When a C dangling bond (backed by three C) near the interface of SiO2 on diamond(111) (0.7 Å into the diamond from interface 2, total charge 0, reaction: C• + H2 → C-H + H) is calculated with DFT-r2SCAN (remark: one path at one site in one model; not checked against measurements), the energy of the initial state relative to the neutral dangling bond alone and H2 in the gas is 0.11 eV, the energy of the transition state relative to the neutral dangling bond alone and H2 in the gas is 0.56 eV, the energy of the final state relative to the neutral dangling bond alone and H2 in the gas is 0.14 eV and the reaction energy from separated reactants to separated products is 0.20 eV.